{"formula": "monoclinic KYbAsS₄", "sg": "P2₁/m, no. 11", "xc": "r²SCAN+rVV10", "calculated E_g (direct) [eV]": 0.08, "calculated band gap in the presence of spin-orbit coupling [eV]": 0.00}
{"formula": "orthorhombic Bi₂InTaO₇", "sg": "Imma, no. 74", "xc": "hybrid DFT (HSE06)", "calculated E_g (direct) [eV]": 3.24, "calculated band gap in the presence of spin-orbit coupling [eV]": 2.84, "calculated smallest direct gap including spin–orbit coupling (SOC) [eV]": 2.84, "measured": "Bi2InTaO7 (Fd-3m): band gap = 2.81 eV"}
{"formula": "orthorhombic CsZnMnF₆", "sg": "Imma, no. 74", "xc": "hybrid DFT (HSE06)", "calculated E_g (direct) [eV]": 3.58}
{"formula": "InZrI6", "sg": "C2", "xc": "hybrid DFT (HSE06)", "calculated E_g (direct) [eV]": 0.62}